Computed values

Q: What does LDA on r2SCAN+rVV10 geometries give for a substrate-free HfO₂ film with a thickness of 6 cation layers, cut parallel to the (001) plane of the polar Pca21 crystal (polar axis c, with 1 × (3 O replaced by 2 N) on each face per 26 Å² cell, faces named by its polarization as cut) (remark: not checked against measurements)?
A: The energy of the crystal that it was cut from relative to the bulk monoclinic (P21/c) phase is 48.6 meV per cation.

Q: What does LDA on r2SCAN+rVV10 geometries give for a substrate-free Hf₀.₅Zr₀.₅O₂ film with a thickness of 6 cation layers, cut parallel to the (001) plane of the polar Pca21 crystal (polar c axis, alternating Hf and Zr planes, 1 HCl adsorbed on each surface per 26 Å² cell, surfaces labeled by the as-cut polarization) (remark: not checked against measurements)?
A: The energy of the crystal that it was cut from relative to the bulk monoclinic (P21/c) phase is 43.9 meV per cation.

Q: What does HSE06 on r2SCAN+rVV10 geometries give for a vacuum-separated ZrO₂ (011) slab containing 8 cation planes and constructed from the nonpolar orthorhombic structure (space group Pbcn) (indices defined for lattice constants 5.0, 5.6, 5.2 Å, nothing adsorbed) (remark: not checked against measurements)?
A: The energy of the crystal that it was cut from relative to the bulk monoclinic (P21/c) phase is 112.1 meV per cation.